DFT results

* bare W(110), MoF6 adsorbed on a full inhibitor layer of trimethoxy(propyl)silane (bound by Si(nPr)(OMe)3 → SiC5H13O2* + CH2O* + ½ H2; 2.0 per nm²), 1.48 nm² cell: transition-state theory on r2SCAN+rVV10 (remark: not checked against measurements; the adsorbed precursor is ionized, so this holds only at about one per cell; with estimated vibrations) Arrhenius E_a for molecular desorption at 400 °C 2.14 eV, log10 of the prefactor of molecular desorption in s⁻¹ at 400 °C 15.3, log10 k_des (k_des in s⁻¹) for desorption of the intact molecule at 250 °C -5.3, log10 k_des (k_des in s⁻¹) for desorption of the intact molecule at 400 °C -0.7, log10 k_des (k_des in s⁻¹) for desorption of the intact molecule at 550 °C 2.2